Computed values

bare Mo(110) vs. a-SiO₂ (4.1 OH/nm²), initial uptake of Mo(CO)6 after the inhibitor acetylacetone (enol) (100 Pa; a full layer wherever it stays), P_prec = 10 Pa
functional: transition-state theory on rev-vdW-DF2//r2SCAN+rVV10 (no better than guessing on published processes)
remark: this method missed its lab check on sticking probabilities; first steps on ideal surfaces, not a film's selectivity; one patch of a glass that a learned potential made; the limits are for a further step that takes 1 s or no time; the slab has a lower form; this approach missed its lab check on selectivity; uptake on Mo(110) is rough
lower bound on the base-10 logarithm of the uptake rate on Mo(110) relative to SiO₂ at 150 °C: -15.5
lower bound on the base-10 logarithm of the uptake rate on Mo(110) relative to SiO₂ at 250 °C: -15.0
lower bound on the base-10 logarithm of the uptake rate on Mo(110) relative to SiO₂ at 350 °C: -13.1
orders of magnitude by which uptake on Mo(110) is faster than on SiO₂ at 150 °C, upper limit: -7.6
orders of magnitude by which uptake on Mo(110) is faster than on SiO₂ at 250 °C, upper limit: -6.8
orders of magnitude by which uptake on Mo(110) is faster than on SiO₂ at 350 °C, upper limit: -6.2